Formula & Theory & Remark & Result \\
\hline
substitutional S on the Se site in a freestanding puckered GeSe monolayer & rev-vdW-DF2 & - & stable charge state at midgap Fermi level 0.00 e \\
Nb on Mo's site beside F on S's site in free-standing monolayer 2H-MoS2 & dielectric-dependent range-separated hybrid r²SCAN & a charge is only barely stable & stable charge state at midgap Fermi level 0.00 e; maximum stable defect charge q_max 1 e; lowest thermodynamically stable charge state -1 e \\
Ni_ad on free-standing ML 2H-WS₂ at 2% tensile biaxial strain & rev-vdW-DF2 & - & stable charge state at midgap Fermi level 0.00 e \\
substrate-free 1L 2H-MoSe₂ with one Ge adatom & dielectric-dependent range-separated hybrid r²SCAN & - & stable charge state at midgap Fermi level 0.00 e; maximum stable defect charge q_max 2 e; lowest thermodynamically stable charge state 0.00 e \\
Ti on the W sublattice in 2D Janus WSSe (2H, free-standing monolayer) & HSE06 & - & stable charge state at midgap Fermi level -1 e; maximum stable defect charge q_max 0.00 e; lowest thermodynamically stable charge state -2 e \\
Nb on N's site in free-standing monolayer h-BN & rev-vdW-DF2 & - & stable charge state at midgap Fermi level 0.00 e \\
interstitial Zr inside the layer in free-standing monolayer ZrNCl (β) & dielectric-dependent range-separated hybrid r²SCAN & a further charge may be stable; a charge is only barely stable & stable charge state at midgap Fermi level 2 e; maximum stable defect charge q_max 2 e; lowest thermodynamically stable charge state 0.00 e \\
CH on Se's site in free-standing monolayer 1T-HfSe2 & dielectric-dependent range-separated hybrid r²SCAN & - & stable charge state at midgap Fermi level -1 e; maximum stable defect charge q_max 1 e; lowest thermodynamically stable charge state -1 e \\
Hf on Pt's site in free-standing monolayer 1T-PtSe2 & rev-vdW-DF2 & - & stable charge state at midgap Fermi level 0.00 e \\
Sn adatom on freestanding monolayer 1T-HfS₂ & HSE06 & - & stable charge state at midgap Fermi level 2 e; maximum stable defect charge q_max 2 e; lowest thermodynamically stable charge state 0.00 e \\
F on Sb's site in free-standing monolayer antimonene (buckled honeycomb) & rev-vdW-DF2 & - & stable charge state at midgap Fermi level 0.00 e \\
Cr on Mo's site in free-standing monolayer MoSSe (Janus 2H) & r²SCAN+rVV10 & - & stable charge state at midgap Fermi level 0.00 e \\